Calculated properties

compound  symmetry  method  result
Zn₂Ir₂B(021) surface  Cmcm, orthorhombic  r2SCAN meta-GGA  specific surface energy 1.64 J m⁻²
InLa₂Te  R-3m, rhombohedral  r2SCAN+rVV10  heat of formation -1.16 eV atom⁻¹